Calculated properties

We ran PET-OMat-S (machine-learned potential) on Mg3Cu3S4Te2 [P3m1] and found that its lowest optical phonon at the zone centre (negative if imaginary) is 13.28 cm⁻¹.

When Ag2Bi2O2SSe [No. 99] is calculated with rVV10, the lowest optical phonon at the zone centre (negative if imaginary) is 11.62 cm⁻¹.

When GaPOS3 [No. 1] (+1.2% uniaxial strain along [001]) is calculated with DFT-r2SCAN, the lowest optical phonon at the zone centre (negative if imaginary) is 93.27 cm⁻¹, the mean electronic relative permittivity is 4.390 and the long-wavelength refractive index (mean over directions) is 2.095.

We ran DFT-PBEsol on GaAl3N3As [Pm] (+1.6% uniaxial strain along [100], other dimensions held) and found that its lowest optical phonon at the zone centre (negative if imaginary) is 87.67 cm⁻¹.